{"compound": "CuMgO2", "space_group": "Cmme, no. 67", "method": "r²SCAN+U", "theoretical band gap Eg [eV]": 1.4}
{"compound": "PrPdSb", "space_group": "P63/mmc, no. 194", "method": "Meep, on r²SCAN", "extinction ratio of the wire-grid polariser at a wavelength of 365 nm [dB]": 29.6, "pass-axis transmittance of the wire grid at 365 nm [%]": 65}
{"compound": "CuGa2AsS2", "space_group": "I-4m2, no. 119", "method": "r2SCAN", "LTC in the direction of easiest heat flow at 300 K from the phonon Boltzmann equation at the r2SCAN level [W/(m K)]": 11.43}
{"compound": "ordered Cd0.125Zn0.875O", "space_group": "P3m1, no. 156", "method": "HSE06", "theoretical SOC-corrected band gap [eV]": 2.21, "ρ [g/cc]": 5.83, "energy above the lowest-energy combination of other phases [meV/atom]": 16}
{"compound": "Ga2Si", "space_group": "I41/amd, no. 141", "method": "r2SCAN", "ρ [g/cc]": 5.45, "energy above the lowest-energy combination of other phases [meV/atom]": 385, "cohesive energy [eV per atom]": 3.06, "Fermi-level density of states [per eV per atom]": 0.37}
{"compound": "RbAgO2", "space_group": "Cmcm, no. 63", "system": "temperature: 300, carriers: electrons, doping: 19", "method": "AMSET in r²SCAN", "AMSET-calculated electron mobility μe at 300 K [cm²/Vs]": 3, "S (AMSET, ne = 10¹⁹ cm⁻³, T = 300 K) [uV/K]": -435, "n-type PF_max at 300 K calculated with AMSET [μW/(cm K²)]": 8.2}
{"compound": "Ba3(BO3)P", "space_group": "P63/mmc, no. 194", "method": "DD-r²SCANH with spin-orbit coupling", "DD-r2SCANH minimum direct gap minus fundamental gap [eV]": 0.22}
{"compound": "LiZn2GaS4", "space_group": "I-42m", "method": "r2SCAN", "ρ [g/cc]": 3.55, "energy above the lowest-energy combination of other phases [meV/atom]": 2, "cohesive energy [eV per atom]": 3.47}
{"compound": "Ta2VO6(110) surface", "space_group": "P42/mnm, no. 136", "method": "r2SCAN", "workfunction [eV]": 4.2}
{"compound": "YU2Ni9", "space_group": "R-3m", "method": "r2SCAN", "B0 [GPa]": 159}
{"compound": "BiO2", "space_group": "C2/c, no. 15", "method": "an independent-particle absorption spectrum (r²SCAN, shifted to HSE06's gap)", "theoretical offset of the absorption edge above Eg [eV]": 0.16, "birefringence value (Δn) at λ = 589 nm": 0.244, "refractive index at 589 nm": 2.56}
{"compound": "MgTeO4(110) surface", "space_group": "P2/c, no. 13", "method": "r2SCAN", "γ_surf [J m⁻²]": 1.2}
{"compound": "In4BiAs3", "space_group": "P-43m", "method": "r²SCAN+rVV10", "volume [Å^3/atom]": 30}
{"compound": "Hg2ZnSe3", "space_group": "Cc", "method": "r²SCAN+rVV10", "B0 [GPa]": 58}
{"compound": "Cd2SnSiP4", "space_group": "I-4", "method": "r2SCAN", "LTC in the direction of easiest heat flow at 300 K from the phonon Boltzmann equation at the r2SCAN level [W/(m K)]": 12.32}
{"compound": "CoSn(PO4)2", "space_group": "C2/m", "method": "r²SCAN+U", "volume [Å^3/atom]": 11}
{"compound": "ordered Ba0.5Ca0.5Te2", "space_group": "P4/nbm, no. 125", "method": "HSE06, with r²SCAN's spin-orbit correction", "theoretical photodiode Eg [eV]": 0.82}
{"compound": "BaPdIn2", "space_group": "Cmcm", "method": "r²SCAN+rVV10, from the optical spectrum", "plasma frequency of the Drude term [eV]": 3.91}
{"compound": "Pr2CuFeO6", "space_group": "P21/c, no. 14", "method": "r²SCAN+U with the gap of HSE06, with independent particles", "extinction coefficient k of the film at 248 nm": 0.79, "248 nm refractive index (RI) of the film": 2.39}
{"compound": "CaSmAlO4", "space_group": "I4mm", "method": "r2SCAN", "G-modulus [GPa]": 109, "Young's modulus [GPa]": 273}
{"compound": "In4Se3", "space_group": "Pnnm, no. 58", "method": "HSEsol", "volume [Å^3/atom]": 27}
{"compound": "FeCo2(103) surface", "space_group": "I4/mmm, no. 139", "method": "r2SCAN", "workfunction [eV]": 4.8}
{"compound": "Ti3Nb", "space_group": "Fm-3m, no. 225", "method": "r2SCAN", "rms electron velocity at the Fermi level [10⁵ m/s]": 3.26, "plasma energy along the a direction [eV]": 3.85, "plasma frequency along the b axis [eV]": 3.85, "ωp,c [eV]": 3.85}
{"compound": "BaSiTeO6", "space_group": "P312, no. 149", "method": "r2SCAN", "LTC in the direction of easiest heat flow at 300 K from the phonon Boltzmann equation at the r2SCAN level [W/(m K)]": 10.58}
{"compound": "TaMo3Ga2C2", "space_group": "P3m1, no. 156", "method": "r2SCAN", "B0 [GPa]": 202}
{"compound": "CaAg2Al3", "space_group": "P6/mmm, no. 191", "method": "r2SCAN", "ρ [g/cc]": 4.86, "energy above the lowest-energy combination of other phases [meV/atom]": -28, "cohesive energy [eV per atom]": 3.40, "Fermi-level density of states [per eV per atom]": 0.25}
{"compound": "Ti2V(PO4)3", "space_group": "R3c", "method": "r²SCAN+U", "remark": "the magnetic order is undecided", "magnetic moment [Bohr magnetons per atom]": 0.0}
{"compound": "ScTiN2", "space_group": "R-3m, no. 166", "system": "gap: HSE06", "method": "PBEsol, with independent particles", "absorber thickness for OD = 3 at λ = 193 nm [nm]": 52, "193 nm refractive index (RI) of the film": 2.33, "extinction coefficient k of the film at 193 nm": 1.99}
{"compound": "Sb4Se3S3", "space_group": "Pmc21", "method": "r²SCAN with independent particles and HSE06's gap, where absorption reaches 1 per μm", "remark": "by direct transitions alone, 0.08 eV above the indirect gap", "E(α = 1 μm⁻¹) [eV]": 1.48}
{"compound": "LaTaN3", "space_group": "C2/m", "system": "temperature: 300, grain: 20", "method": "Boltzmann equation in r²SCAN", "direction-averaged lattice contribution to the thermal conductivity at 300 K from Boltzmann transport theory at the r2SCAN level [W/(m K)]": 8.17, "minimum principal component of κph(300 K) from the BTE at the r²SCAN level [W/(m K)]": 6.62, "max/min LTC anisotropy at 300 K (DFT-r2SCAN + BTE)": 1.51, "r2SCAN BTE mode-averaged phonon linewidth normalized by frequency at 300 K [%]": 1.85, "coherence fraction κC/(κP + κC) at 300 K from r2SCAN BTE calculations [%]": 3.19, "average lattice thermal conductivity at 300 K for a grain size of 20 nm (r2SCAN) [W/(m K)]": 3.33}
{"compound": "Ba3SrMo4O16", "space_group": "P-4", "system": "temperature: 900, bands: hse06, carriers: electrons, doping: 19", "method": "AMSET without the carriers' screening of phonons (r²SCAN's bands fitted to HSE06's, with spin-orbit coupling)", "AMSET-calculated electron mobility μe at 900 K [cm²/Vs]": 0.0, "AMSET electron mobility along the second-best axis at 900 K [cm²/Vs]": 0.0, "relative contribution of polar optical phonons to electron scattering in the pure crystal at 900 K [%]": 98, "1/τ_POP (electrons, pure crystal, 900 K) [per ps]": 2110.1, "electron drift mobility μ computed using AMSET at a carrier density of 10¹⁹ cm⁻³ and 900 K [cm²/Vs]": 0.0, "electrical conductivity at an electron concentration of 10¹⁹ cm⁻³ and 900 K (AMSET) [S/cm]": 0.00}
{"compound": "Sb(N3)Cl4(010) surface", "space_group": "P21/c, no. 14", "method": "r²SCAN+rVV10", "γ_surf [J m⁻²]": 0.1}